Computed values

r2SCAN meta-GGA gives CaRh4P2 [P42/mnm, tetragonal] a plasma frequency of 4.22 eV, a rms Fermi velocity of 4.89 ×10⁵ m/s, a resistivity times mean free path of 13.9 ×10⁻¹⁶ Ω m², a lowest plasma frequency of 3.26 eV, a highest plasma frequency of 5.67 eV and a resistivity times mean free path along best axis of 7.79 ×10⁻¹⁶ Ω m².

HSE06 hybrid DFT gives RbCuThSe3 [Cmcm, orthorhombic] a computed band gap of 2.53 eV.

r2SCAN meta-GGA gives RhPtSn2 [Pmc21, orthorhombic] an absorption of a small sphere in water (400 to 700 nm) of 13 μm²/μm³ and an absorption of a small sphere in water (700 to 1350 nm) of 4.2 μm²/μm³.

r2SCAN meta-GGA gives MgCo4Si6 [I-42m, tetragonal] a reflectance (450 nm) of 44 %, a reflectance (550 nm) of 42 %, a reflectance (633 nm) of 42 % and a reflectance (650 nm) of 42 %.